1. 1L-MoSTe/1L-GaSe: HSE06 with r2SCAN's spin-orbit shift theoretical bandgap of GaSe 2.98 eV, theoretical bandgap of MoSTe 1.49 eV
2. 1L-MoSe2/1L-WTeS: HSE06 with r2SCAN's spin-orbit shift theoretical bandgap of WTeS 1.65 eV, theoretical bandgap of MoSe2 1.79 eV
3. Sb2Te2Se on InSe: HSE06 with r2SCAN's spin-orbit shift theoretical bandgap of InSe 2.39 eV, theoretical bandgap of Sb2Te2Se 0.762 eV
4. 1L-InOBr/1L-arsenene: HSE06 with r2SCAN's spin-orbit shift theoretical bandgap of arsenene 2.12 eV, theoretical bandgap of InOBr 3.65 eV
5. 1L-WSi2N4/1L-PtTe2: HSE06 with r2SCAN's spin-orbit shift theoretical bandgap of PtTe2 0.646 eV, theoretical bandgap of WSi2N4 2.73 eV
6. 1L-WS2/1L-MoxW1−xSe2 (x = 0.5): HSE06 with r2SCAN's spin-orbit shift theoretical bandgap of Mo0.5W0.5Se2 1.76 eV, theoretical bandgap of WS2 2.04 eV
7. MgAl2S4 on ZrNI: HSE06 with r2SCAN's spin-orbit shift theoretical bandgap of ZrNI 1.17 eV, theoretical bandgap of MgAl2S4 3.02 eV
8. 1L-InSe/1L-MoS2: HSE06 with r2SCAN's spin-orbit shift theoretical bandgap of MoS2 2.07 eV, theoretical bandgap of InSe 2.39 eV
9. GaTe on ZrNI: HSE06 with r2SCAN's spin-orbit shift theoretical bandgap of ZrNI 1.17 eV, theoretical bandgap of GaTe 2.11 eV
10. 1L-SnSe/1L-MoSSe: HSE06 with r2SCAN's spin-orbit shift theoretical bandgap of MoSSe 1.94 eV, theoretical bandgap of SnSe 1.51 eV
11. WTeSe on MoSTe: HSE06 with r2SCAN's spin-orbit shift theoretical bandgap of MoSTe 1.49 eV, theoretical bandgap of WTeSe 1.49 eV
12. 1L-In2Se3-oct/1L-WTe2: HSE06 with r2SCAN's spin-orbit shift (remark: unreliable, as it has next to no gap) theoretical bandgap of WTe2 1.14 eV, theoretical bandgap of In2Se3-oct 1.50 eV
13. 1L-CF/1L-GeSe: HSE06 with r2SCAN's spin-orbit shift theoretical bandgap of GeSe 1.82 eV, theoretical bandgap of CF 4.91 eV
14. 1L-WSi2N4/1L-BiBrTe: HSE06 with r2SCAN's spin-orbit shift theoretical bandgap of BiBrTe 1.41 eV, theoretical bandgap of WSi2N4 2.73 eV
15. 1L-CaFI/1L-HfS2: HSE06 with r2SCAN's spin-orbit shift theoretical bandgap of HfS2 2.01 eV, theoretical bandgap of CaFI 5.25 eV
16. 1L-ZrSe2/1L-ZrSeS: HSE06 with r2SCAN's spin-orbit shift theoretical bandgap of ZrSeS 1.38 eV, theoretical bandgap of ZrSe2 1.08 eV